DFT results

freestanding HfO<sub>2</sub> membrane with (010) faces and 6 cation layers, derived from the polar oIII polymorph (Pca2_1), polar axis c, with 1 HCl taken up on each face per 26 Å² cell / one-shot HSE06 on r2SCAN+rVV10 orbitals and geometries (remark: not checked against measurements) / surface energy (mean of both faces, relative to the crystal and free HCl at 0 K) 0.76 J/m² / energy relative to the bulk monoclinic (P21/c) phase and free HCl at 0 K 280.4 meV per cation / energy of the crystal that it was cut from relative to the bulk monoclinic (P21/c) phase 71.9 meV per cation / energy change from the bare film (per HCl taken up, negative if favorable) -1.926 eV
substrate-free ultrathin film of anatase-type TiO<sub>2</sub> (parent space group I41/amd, (101) orientation, 4 cation layers), 2×1 cell, with 2 × (O replaced by NH) on each face per 39 Å² cell / LDA on r2SCAN+rVV10 geometries (remark: not checked against measurements) / surface energy (mean of both faces, relative to the crystal and free NH3 and H2O at 0 K) 1.48 J/m² / energy change from the bare film (per O replaced by NH, taking up NH3 and giving off H2O, negative if favorable) 0.841 eV
vacuum-separated Hf<sub>0.5</sub>Zr<sub>0.5</sub>O<sub>2</sub> (111) slab containing 5 cation layers and constructed from the monoclinic structure (space group P21/c), Hf and Zr in alternate planes, at +3% biaxial strain, bare / r2SCAN on r2SCAN+rVV10 geometries (remark: not checked against measurements) / surface energy (mean of both faces, relative to the equally strained crystal) 1.51 J/m² / energy relative to the bulk monoclinic (P21/c) phase without strain 536.5 meV per cation / energy of the equally strained crystal that it was cut from relative to the bulk monoclinic (P21/c) phase without strain 47.6 meV per cation / magnitude of the difference between its faces' vacuum levels 0.02 eV
freestanding ZrO<sub>2</sub> membrane with (011) faces and 8 cation layers, derived from the polar oIII polymorph (Pca2_1), polar axis c, with 1 × (OH⁻ added on the positive face and H⁺ added on the negative face) per 38 Å² cell / PBEsol on r2SCAN+rVV10 geometries (remark: not checked against measurements) / surface energy (mean of both faces, relative to the crystal and free H2O at 0 K) 1.05 J/m² / energy relative to the bulk monoclinic (P21/c) phase and free H2O at 0 K 361.9 meV per cation / energy of the crystal that it was cut from relative to the bulk monoclinic (P21/c) phase 52.3 meV per cation
cubic AlNi (#221), (430)-oriented surface, unreconstructed, vicinal to (110), lowest-energy edge termination in PBEsol at midway chemical potentials, whose least coordinated atom is Al with 8 neighbours, with 0.5 more Al atoms per period than the crystal and its terraces would have / RPBE on rescaled PBEsol geometries (remark: not checked against measurements) / surface energy (chemical potentials midway between the pure elements' limits) 1.54 J/m²
orthorhombic Ni<sub>2</sub>Si (#62), (100)-oriented surface, outer planes as cut: Si/Ni/Ni/Ni at depths of 0.0/0.2/0.9/1.3 Å, axes: 5.0 × 3.7 × 7.0 Å / r2SCAN+rVV10//rev-vdW-DF2 (remark: not checked against measurements) / surface energy 2.87 J/m²
a free-standing (110) film of 4 cation layers cut from rutile (P42/mnm) GeO2, 2×1 cell, with 1 NH3 taken up on each face per 36 Å² cell / LDA on r2SCAN+rVV10 geometries (remark: not checked against measurements) / surface energy (mean of both faces, relative to the crystal and free NH3 at 0 K) 0.41 J/m² / energy relative to the bulk rutile (P42/mnm) phase and free NH3 at 0 K 114.0 meV per cation / energy change from the bare film (per NH3 taken up, negative if favorable) -1.941 eV
unsupported 8-cation-layer slab model of the (01-12) surface of α-Al<sub>2</sub>O<sub>3</sub> (corundum, R-3c), indexed on a 4.8 × 4.8 × 13.0 Å cell, with 1 NH3 taken up on each face per 24 Å² cell / one-shot HSE06 on r2SCAN+rVV10 orbitals and geometries (remark: not checked against measurements) / surface energy (mean of both faces, relative to the crystal and free NH3 at 0 K) 0.95 J/m² / energy relative to the bulk α (corundum, R-3c) phase and free NH3 at 0 K 179.8 meV per cation / energy change from the bare film (per NH3 taken up, negative if favorable) -1.295 eV
substrate-free (100) film of beta-Ga<sub>2</sub>O<sub>3</sub> (C2/m) made up of 6 cationic layers, indexed on a 12.2 × 3.0 × 5.8 Å cell, 2×1 cell, with 1 × (O added as a peroxide) on each face per 35 Å² cell / PBEsol on r2SCAN+rVV10 geometries (remark: not checked against measurements) / surface energy (mean of both faces, relative to the crystal and free O2 at 0 K) 1.05 J/m² / energy relative to the bulk β (C2/m) phase and free O2 at 0 K 192.6 meV per cation / energy change from the bare film (per O added as a peroxide, taking up O2, negative if favorable) 1.010 eV / magnitude of the difference between its faces' vacuum levels 0.00 eV
orthorhombic HfSi (#62), (100)-oriented surface, outer planes as cut: Hf/Hf/Si/Si at depths of 0.0/1.0/1.9/2.5 Å, axes: 6.9 × 3.8 × 5.2 Å / optB88-vdW//rev-vdW-DF2 (remark: not checked against measurements) / surface energy (at mid-range chemical potentials) 3.17 J/m²
substrate-free cubic CeO<sub>2</sub> film (Fm-3m fluorite phase, (110) orientation, 5 cation layers), bare / r2SCAN on r2SCAN+rVV10 geometries (remark: not checked against measurements) / surface energy (mean of both faces) 1.23 J/m² / energy relative to the bulk cubic (fluorite, Fm-3m) phase 641.6 meV per cation / magnitude of the difference between its faces' vacuum levels 0.00 eV
substrate-free film of 5 cation layers cut parallel to (110) from crystalline SnO<sub>2</sub> of the α-PbO<sub>2</sub> structure type (Pbcn), indexed on a 4.7 × 5.7 × 5.2 Å cell, bare / r2SCAN+rVV10 (remark: not checked against measurements) / surface energy (mean of both faces) 1.72 J/m² / energy relative to the bulk rutile (P42/mnm) phase 457.5 meV per cation / energy of the crystal that it was cut from relative to the bulk rutile (P42/mnm) phase 41.3 meV per cation / magnitude of the difference between its faces' vacuum levels 0.00 eV